GaAs (gallium arsenide), H interstitial paired with B substituting for Ga, charge 0, spin 1/2, about C3v symmetry, nucleus: As with 1 H at 2.02 Å and 3 Ga at 2.42 to 2.43 Å, with the most spin
functional: HSE06
quadrupole coupling eQVzz/h of ⁷⁵As: 102 MHz
field-gradient asymmetry η: 0.00
net spin on the atom (in its Voronoi cell): 0.530 electrons
net s spin on the atom (in its PAW sphere): 0.016 electrons
net p spin on the atom (in its PAW sphere): 0.309 electrons
net d spin on the atom (in its PAW sphere): -0.001 electrons